Computed values

Crystal, Space group, Functional, Remark, Excess enthalpy over a mechanical mixture of P42/mnm GaP and P42/mnm BP [meV/atom]
B3 Ga1 P4, "Amm2, #38", PBEsol+D3, doubtful: it includes the strain energy of another functional's geometry, 198.9